Task: estimate the HLE17 result for AlInCu2O4 in P2/m, monoclinic.
Answer: mean electron effective mass 0.50 electron masses

Q: What does r2SCAN give for BeSr3N2O in P4/mmm, tetragonal?
A: The mean electron effective mass is 0.32 electron masses.